Relaxed structures from a DFT study of In on Ga's site next to Mg on Ga's site in GaN (P63mc)

They can include metastable forms, forms that only their symmetry keeps from distorting, and reference structures, such as a clean host or a free molecule. Many lattices were held, and may come from another functional. Learned potentials proposed many of the starting structures, and made any amorphous part.

A supercell with the defect (76 Ga, 1 In, 1 Mg and 78 N atoms, charge -1), relaxed in r2SCAN:
156
Lattice="11.1438 -2.7574 5.1846 -1.592 -8.2721 10.3692 6.3679 -5.5148 -10.3692" pbc="T T T"
N 7.957 -6.447 -8.401
Ga 6.365 -7.353 -7.775
N 9.544 -7.356 -5.821
N 12.699 -7.359 -5.827
N 6.363 -7.349 -5.822
N 4.766 -4.604 -5.798
Ga 6.376 -9.192 -5.189
Ga 4.773 -6.44 -5.173
Ga 7.957 -6.438 -5.178
Ga 11.127 -6.435 -5.181
N 6.382 -9.184 -3.244
N 9.566 -9.171 -3.229
N 12.739 -9.189 -3.233
N 15.917 -9.191 -3.234
N 4.78 -6.442 -3.224
N 7.963 -6.431 -3.227
N 11.145 -6.428 -3.231
N 3.195 -3.698 -3.225
N 6.372 -3.678 -3.232
Ga 4.764 -10.084 -2.631
Ga 7.974 -10.12 -2.6
Ga 11.145 -10.111 -2.595
Ga 14.328 -10.111 -2.594
Ga 6.374 -7.357 -2.592
Ga 12.733 -7.351 -2.592
Ga 15.903 -7.362 -2.56
Ga 9.555 -7.347 -2.588
Ga 4.783 -4.602 -2.593
Ga 7.962 -4.592 -2.594
N 4.775 -9.952 -0.693
N 11.142 -4.601 -0.653
N 6.511 -12.949 -0.626
N 7.965 -10.11 -0.636
N 11.149 -10.108 -0.639
N 14.326 -10.105 -0.643
N 9.555 -7.351 -0.636
N 3.168 -7.32 -0.639
N 6.384 -7.327 -0.64
N 12.735 -7.349 -0.639
N 4.786 -4.602 -0.64
N 7.965 -4.59 -0.643
N 3.206 -1.87 -0.639
In 4.789 -11.957 -0.027
Ga 7.996 -11.965 0.003
Ga 11.163 -11.949 0.002
Ga 14.333 -11.945 -0.005
Ga 6.387 -9.16 -0.006
Ga 9.553 -9.192 0
Ga 12.736 -9.185 0
Ga 4.78 -6.433 -0.003
Ga 7.969 -6.422 0.001
Ga 11.144 -6.431 0.006
Ga 14.325 -6.431 0.013
Ga 3.194 -3.689 -0.003
Ga 6.372 -3.677 -0.001
Ga 1.621 -0.941 0
N 14.305 -11.918 1.94
N 3.185 -9.19 1.947
N 9.546 -3.69 1.94
N 9.538 -14.706 1.951
N 7.969 -11.947 1.971
N 11.144 -11.945 1.956
N 6.367 -9.194 1.954
N 9.547 -9.196 1.954
N 12.728 -9.183 1.952
N 11.129 -6.451 1.956
N 1.587 -6.433 1.955
N 4.776 -6.438 1.95
N 7.957 -6.438 1.953
N 3.187 -3.684 1.951
N 6.364 -3.681 1.953
N 4.77 -11.947 2.104
Ga 6.383 -12.88 2.612
Ga 9.556 -12.868 2.594
Ga 12.736 -12.867 2.586
Ga 4.774 -10.094 2.625
Ga 7.959 -10.114 2.596
Ga 11.142 -10.109 2.591
Ga 14.319 -10.096 2.593
Ga 3.181 -7.353 2.59
Ga 6.367 -7.356 2.592
Ga 9.546 -7.36 2.593
Ga 12.732 -7.346 2.592
Ga 1.591 -4.593 2.589
Ga 4.774 -4.601 2.592
Ga 7.959 -4.599 2.59
Ga 11.155 -4.597 2.583
Ga 3.18 -1.845 2.595
Ga 6.35 -1.84 2.589
N 14.188 -15.7 4.491
N 12.736 -12.868 4.544
N 1.603 -10.116 4.534
N 11.141 -10.109 4.545
N 3.191 -7.358 4.533
N 6.365 -7.362 4.544
N 9.55 -7.358 4.548
N 12.731 -7.346 4.547
N 1.595 -4.588 4.531
N 4.77 -4.602 4.545
N 7.938 -4.622 4.543
N 11.141 -4.595 4.547
N 6.378 -12.873 4.567
N 9.555 -12.868 4.55
N 4.776 -10.101 4.573
N 7.959 -10.109 4.552
Ga 12.694 -14.714 5.179
Ga 4.777 -11.952 5.181
Ga 7.964 -11.948 5.189
Ga 11.145 -11.947 5.187
Ga 14.315 -11.912 5.179
Ga 3.178 -9.186 5.196
Ga 6.369 -9.192 5.198
Ga 9.551 -9.193 5.191
Ga 12.724 -9.178 5.188
Ga 1.608 -6.425 5.195
Ga 4.775 -6.44 5.188
Ga 7.953 -6.448 5.186
Ga 11.14 -6.428 5.182
Ga 3.181 -3.679 5.189
Ga 6.359 -3.683 5.183
Ga 9.528 -3.707 5.176
N 12.733 -14.709 7.135
N 7.964 -11.946 7.139
N 11.148 -11.945 7.138
N 3.184 -9.191 7.145
N 6.373 -9.193 7.146
N 9.555 -9.193 7.141
N 1.681 -6.386 7.102
N 4.805 -6.433 7.136
N 7.969 -6.436 7.137
N 11.143 -6.434 7.134
Mg 0.026 -7.366 7.727
Ga 9.555 -12.865 7.774
Ga 12.74 -12.869 7.774
Ga 1.581 -10.119 7.773
Ga 4.772 -10.11 7.775
Ga 7.964 -10.11 7.782
Ga 11.143 -10.11 7.797
Ga 6.378 -7.353 7.779
Ga 9.557 -7.353 7.778
Ga 3.19 -7.338 7.772
N 4.779 -10.115 9.727
N 7.96 -10.11 9.728
N 11.145 -10.11 9.747
N 3.227 -7.356 9.731
N 6.382 -7.352 9.727
N 9.557 -7.347 9.726
Ga 11.147 -11.967 10.38
Ga 7.967 -11.949 10.362
Ga 3.186 -9.193 10.363
Ga 6.365 -9.19 10.363
Ga 9.545 -9.185 10.398
N 11.145 -12.048 12.287
N 6.327 -9.185 12.308
N 9.475 -9.146 12.323
Ga 7.93 -10.11 12.922
